Calculated properties

gaseous Co(OAc)3, name: tris(acetato)cobalt by PBE0-D3(BJ)//ωB97X-D3(BJ) (remark: not checked against measurements; not a one-electron transition, so may not be a spectrum's first strong band) → anion vertical detachment energy 4.10 eV
gaseous SeMe(tBu), name: (tert-butyl)(methyl)selenium by ωB97M-V//ωB97X-D3(BJ) (remark: not checked against measurements; spin-contaminated; the ion is at best metastable) → anion vertical detachment energy (the anion is in loosely held pieces) 1.93 eV
gaseous V(iPr)Cl3, name: trichloro(isopropyl)vanadium by CCSD(T)//ωB97X-D3(BJ) (remark: not checked against measurements; spin-contaminated) → anion vertical detachment energy 3.58 eV
gaseous CuCp(NCMe), name: (acetonitrile)(cyclopentadienyl)copper by ωB97M-V//ωB97X-D3(BJ) (remark: not checked against measurements) → anion vertical detachment energy (the anion is rearranged) 2.25 eV
gaseous Cu(nacnac)(NCMe), name: (acetonitrile)(N,N'-dimethyl-2,4-pentanediiminato)copper by PBE0-D3(BJ)//ωB97X-D3(BJ) (remark: not checked against measurements; the ion is at best metastable) → anion vertical detachment energy 1.57 eV